Computed values

| Formula | Space group | System | Theory | Remark | Lowest Γ-point phonon frequency excluding acoustic modes (imaginary reported as negative) [cm^-1] |
|---|---|---|---|---|---|
| O6 Pb1 Sn1 Ti2 | Pmm2, No. 25 | - | SevenNet-l3i5 (machine-learned potential) | - | -109.2 |
| In4 N5 Y1 | I4/m, No. 87 | - | PET-OMAD-S (machine-learned potential) | - | 131.5 |
| anatase (TiO$_{2}$) | - | - | PBE | - | 118.6 |
| Fe4CoPdNi2 | P4/mmm | - | MACE-MPA-0 (machine-learned potential) | doubtful: it relaxed to a cell whose proportions differ from the given one's by over 8% | -81.91 |
| In1 P2 Tl1 | R3m, No. 160 | - | r2SCAN | - | 44.14 |
| Mg1 Pb2 S2 Se1 | Imm2, No. 44 | - | PET-OMat-S (machine-learned potential) | - | -126.4 |
| Co2 Ir1 Si6 | P$\bar{3}$m1, No. 164 | - | MACE-MPA-0 (machine-learned potential) | - | 71.95 |
| VS2 | - | sheet | r2SCAN | - | 212.5 |